Formula & Symmetry & Case & Method & Energy margin of the class assignment at the G0W0 level [eV] & Signed inversion gap at the G0W0 level (negative when bands are inverted) [eV] \\
\hline
Ag$_5$Cl$_7$ & P$\bar{1}$, triclinic & start: HSE06 & G0W0@HSE06 with spin-orbit coupling & 0.01 & -0.02 \\
TaBSe & R-3m & start: r²SCAN & G0W0's levels and their symmetry (from r²SCAN, with HSE06's spin-orbit coupling) & 0.18 & 0.18 \\